DFT results

Calculations on the Mn(Hf) defect in cubic Hf₃N₄ [I-43d, No. 220] (8.33% Mn-doped) with DFT (PBEsol) (remark: doubtful: the moment doesn't fit the electron count, so bands are partly filled on this k-mesh) yield a net magnetic moment of the simulation cell (spin only) of 3.222 μB and a maximum local spin moment of 3.005 μB.

Calculations on the Cd(Ag) defect in orthorhombic AgCo₂GaF₈ [Cmmm, No. 65] (1 out of 4) with r²SCAN+rVV10 (remark: not the ground state) yield a net magnetic moment of the simulation cell (spin only) of 23 μB and a maximum local spin moment of 2.593 μB.

Calculations on Ag substituting for Sr in rock-salt SrO [Fm-3m] (1 in 16) with DFT (r2SCAN) (remark: doubtful) yield a net magnetic moment of the simulation cell (spin only) of 0.999 μB and a maximum local spin moment of 0.224 μB.

Calculations on Cd substituting for Y in γ-Y2Si2O7 [P21/c] (1 in 8) with AM05 yield a net magnetic moment of the simulation cell (spin only) of 0.993 μB and a maximum local spin moment of 0.179 μB.

Calculations on the Vac(Nb)⁰ defect in tetragonal BiNbO₄ [I4₁/a, No. 88] (24-site supercell) with DFT (r2SCAN) yield a net magnetic moment of the simulation cell (spin only) of 1 μB and a maximum local spin moment of 0.106 μB.

With DFT-LDA, we obtain for the Sb(Se) defect (site 3 of 3) in rhombohedral Cd₅ZnS₃Se₃ [R3, No. 146] (1 out of 12) (remark: doubtful: the moment doesn't fit the electron count, so bands are partly filled on this k-mesh) a net magnetic moment of the simulation cell (spin only) of 0.772 μB and a maximum local spin moment of 0.139 μB.

Calculations on the Pb(Al) defect (4-fold site) in orthorhombic Ca₂Al₂O₅ [Fmmm, No. 69] (1 out of 8) with DFT (PBEsol) yield a net magnetic moment of the simulation cell (spin only) of 1 μB and a maximum local spin moment of 0.208 μB.

Calculations on the Pb(Ga) defect in tetragonal Fe₄Ir₂GaGe [P-4m2, No. 115] (1 out of 4) with DFT (r2SCAN) (remark: doubtful) yield a net magnetic moment of the simulation cell (spin only) of 45.25 μB.

With DFT (r2SCAN), we obtain for the Fe(In) defect (site 3 of 6) in monoclinic In₃PAs₂ [Pm, No. 6] (16.7% Fe-doped) (remark: doubtful: the moment doesn't fit the electron count, so bands are partly filled on this k-mesh) a net magnetic moment of the simulation cell (spin only) of 4.138 μB and a maximum local spin moment of 3.414 μB.

Calculations on the Ni(Ge) defect in quartz-type GeO₂ (1 out of 9) with DFT-LDA yield a net magnetic moment of the simulation cell (spin only) of 4 μB and a maximum local spin moment of 1.909 μB.

Calculations on a neutral Al vacancy in CaGaAlS4 [Cmcm] (56-atom cell) with DFT (r2SCAN) yield a net magnetic moment of the simulation cell (spin only) of 1 μB and a maximum local spin moment of 0.195 μB.

With DFT (PBEsol), we obtain for the Zn(In) defect in rhombohedral Sc₃In₂Al₂N₇ [R-3m, No. 166] (16.7% Zn-doped) (remark: doubtful: two programs disagree under PBEsol) a net magnetic moment of the simulation cell (spin only) of 0.368 μB.